{"formula": "RuAl3", "sg": "Pm-3n", "xc": "DFT (PBEsol)", "atomic volume [Å³/atom]": 14.4}
{"formula": "ScInAl2N4", "sg": "R-3m", "xc": "AM05", "enthalpy of formation [eV per atom]": -0.95}
{"formula": "KTlS3", "sg": "Cmc21", "xc": "DFT-LDA", "hole eff. mass (directional harmonic avg.) [m_0]": 1.129}
{"formula": "Zn3CdS4", "sg": "Pm-3m", "xc": "SevenNet-0 (machine-learned potential)", "maximum zone-centre phonon frequency ω_max of the modelled cell [cm⁻¹]": 281.0}
{"formula": "Sc2Te", "sg": "I4/mmm", "xc": "optB86b-vdW", "DOS within ~0.2 eV of EF [states/eV per atom]": 0.959}
{"formula": "MgScTi", "sg": "P3m1", "xc": "HSE12", "remark": "without LO-TO splitting", "top zone-centre optical mode [cm⁻¹]": 264}
{"formula": "GeSnS2Se2", "sg": "Pm", "xc": "DFT-LDA", "calculated bandgap [eV]": 0.20}
{"formula": "Hf4NbMoC6", "sg": "C2/m", "xc": "DFT-LDA", "DOS within ~0.4 eV of EF [states/eV per atom]": 0.273}
{"formula": "Be2CdZnTe4", "sg": "I-4", "xc": "PET-OMAD-S (machine-learned potential)", "G_Hill [GPa]": 25.10, "Young's modulus E in the Hill approximation [GPa]": 64.60, "elastic stiffness constant C11 [GPa]": 75.37, "elastic stiffness constant C12 [GPa]": 39.77, "elastic stiffness constant C13 [GPa]": 39.43, "elastic stiffness constant C33 [GPa]": 67.54}
{"formula": "CdZn2S2Se", "sg": "C222", "case": "+0.5% biaxial strain in the (001) plane", "xc": "DFT (r2SCAN)", "lowest zone-center optical phonon frequency (negative if imaginary) [cm⁻¹]": 29.00}
{"formula": "MgMoN2", "sg": "P63/mmc", "case": "+4.5% biaxial strain in the (10-10) plane", "xc": "DD-r2SCANH", "calculated bandgap [eV]": 1.26}
{"formula": "Zr2Cr3Ir", "sg": "R-3m", "xc": "SevenNet-l3i5 (machine-learned potential)", "elastic stiffness constant C44 [GPa]": 42.38, "Poisson's ratio (Hill)": 0.386, "longitudinal sound speed in the polycrystalline material [km s⁻¹]": 5.092, "aggregate shear-wave velocity VS [km s⁻¹]": 2.196, "Debye temperature from elastic constants [K]": 295.2}
{"formula": "HfTiGe2O8", "sg": "I-4", "xc": "r2SCAN+D3(BJ)-ATM", "mean high-frequency relative permittivity": 5.157, "n_avg (long-wavelength limit, mean over directions)": 2.271, "birefringence (ne − no)": -0.090}
{"formula": "Ba2PbO4", "sg": "Pbam", "xc": "WC", "remark": "doubtful: it includes the strain energy of another functional's geometry", "enthalpy of formation [eV per atom]": -2.01}
{"formula": "NaCdAs", "sg": "F-43m", "xc": "DFT (PBEsol)", "remark": "doubtful", "lowest zone-center optical phonon frequency (negative if imaginary) [cm⁻¹]": 130.7}
{"formula": "Li3AlGa2O6", "sg": "C2/m", "xc": "DFT (PBEsol)", "lowest zone-center optical phonon frequency (negative if imaginary) [cm⁻¹]": 155.4, "mean high-frequency relative permittivity": 3.552, "n_avg (long-wavelength limit, mean over directions)": 1.885}